MS2 predicts that Ba2SrInC (P4/mmm) (on the lattice of Ba2SrInO) has a density of states within about 0.2 eV of the Fermi level of 1.613 states/eV per atom. HISS predicts that cubic Pd7Cd (Fm-3m, cubic) (+2.4% uniaxial strain along [110]) (remark: doubtful) has a density of states within about 0.2 eV of the Fermi level of 0.844 states/eV per atom, an energy relative to the unstrained cell of -0.643 meV/atom and a uniaxial stress, positive in tension of 0.394 GPa.